Simulation summary

monoclinic MgSnO3 (C2/m) by DFT (PBEsol) -> mean distance from the Mg site to its 4 nearest neighbours 1.963 Å
monoclinic Sn3SiO8 (P2/m), at 10 GPa by vdW-DF-C09 -> hole mass (harmonic mean over directions) 1.572 m_e
cubic BaLaNi2S6 (Fm-3m), on the lattice of CaLaNi2S6 by r2SCAN meta-GGA -> net magnetic moment 0.0 μB/atom
trigonal InBSb2 (P3m1) by revPBE -> density of states within about 0.2 eV of the Fermi level 0.232 states/eV per atom, mean Fermi velocity 4.096 10⁵ m/s
LuAgSe2 (P212121), +1.2% uniaxial strain along [100] by r2SCAN meta-GGA -> longest distance from Se to its first shell of neighbours 2.837 Å
cubic NbRu2Al (Fm-3m) by DFT-LDA (remark: without LO-TO splitting) -> highest zone-center phonon frequency 314 cm-1
hexagonal W2MoReS8 (P-6m2), +2% biaxial strain in the (0001) plane, other dimensions held by PBE+D3(BJ) -> density of states within about 0.4 eV of the Fermi level 0.270 states/eV per atom, energy relative to the unstrained cell 8.534 meV/atom, mean in-plane stress, positive in tension 3.995 GPa
monoclinic RbLaHfZrO6 (Cm), +1.5% shear strain between [010] and [001] by DFT (PBE) -> mean distance to the nearest neighbour 2.199 Å, shortest distance from Hf to its first shell of neighbours 2.061 Å, longest distance from Hf to its first shell of neighbours 2.135 Å
rhombohedral Rb4CrPtF12 (R-3m) by PET-OMat-S (machine-learned potential) -> lowest optical phonon at the zone centre (negative if imaginary) 29.27 cm⁻¹
trigonal HfTiVN3 (P3m1) by MS2 -> density of states within about 0.2 eV of the Fermi level 0.483 states/eV per atom
GeBiSbTe4, 2D slab, +2% biaxial strain in its plane by HSE06@PBE (remark: doubtful) -> electron affinity 5.1 eV
tetragonal SnGeSi6 (P-42m) by SevenNet-l3i5 (machine-learned potential) -> formation energy 0.1 eV/atom
rock-salt MgO, +3% uniaxial strain along [111], other dimensions held by r2SCAN meta-GGA -> hole mass (harmonic mean over directions) 0.887 m_e
tetragonal TaAl3 (I4/mmm), on the lattice of HfAl3 by r²SCAN+rVV10 -> density of states within about 0.2 eV of the Fermi level 0.159 states/eV per atom, mean Fermi velocity 3.525 10⁵ m/s
rhombohedral YNbCS (R3m), at 3 GPa by DFT (PBEsol) -> volume 15 Å³/atom
chalcopyrite CdSnP2 by DFT-LDA -> formation energy -0.1 eV/atom; vs expt.: formation enthalpy -89.8 kJ/mol
monoclinic SnGe2SiO8 (P2/m) by DFT (PBEsol) -> formation energy -2.0 eV/atom
triclinic Mg4Sn2SiGeN8 (P1) by GLLB-SC (remark: doubtful) -> hole mass (harmonic mean over directions) 0.812 m_e
In2GaAlS6 (P-6m2), at 2 GPa by DFT (PBEsol) -> lattice constant a 3.917 Å, lattice constant c 15.19 Å, density 4.268 g/cm³, mean distance to the nearest neighbour 2.410 Å, shortest distance from S to its first shell of neighbours 2.262 Å, longest distance from S to its first shell of neighbours 2.636 Å
tetragonal Ba3CaP2O (P4/mmm) by r2SCAN meta-GGA -> density of states within about 0.2 eV of the Fermi level 0.134 states/eV per atom
monoclinic Ge2HfN4 (Pm), +3% biaxial strain in the (010) plane by PET-OMAD-S (machine-learned potential) -> volume 14 Å³/atom
Mn (Im-3m) by r2SCAN meta-GGA -> net magnetic moment 1.2 μB/atom
Mn2GaAlPb2 (P4mm), on the lattice of Mn2GaAlSn2 by SCAN -> density of states within about 0.2 eV of the Fermi level 0.516 states/eV per atom, spin polarisation near the Fermi level -34.89 %, largest spin moment on one atom 3.487 μB
NaLaSn2O6 (P4/mmm), at 12 GPa by MACE-MPA-0 (machine-learned potential) -> volume 13 Å³/atom